First-principles data

Crystal; Space group; Method; Hole Fröhlich coupling constant; Binding energy of the hole polaron [meV]; Mean energy of the longitudinal polar phonons [meV]
Y3BO6; Cmc21; r2SCAN; 4.18; 318; 72